DFT results

formula; system; method; remark; emission width at 0 K (electron capture at charge +2) [eV]; emission width at 0 K (hole capture at charge +1) [eV]
4H-carborundum; pair made of Mg incorporated on the Si sublattice and a Si-on-C antisite defect, on the quasi-cubic site of C and the quasi-cubic site of Si, net spin 2 μB at charge +2 and 1 μB at charge +1, in a metastable form at charge +1; DD-r²SCAN; "one charge is never the lowest (negative U); it has rearranged away from the named sites; such values missed their lab check"; 0.35; 0.37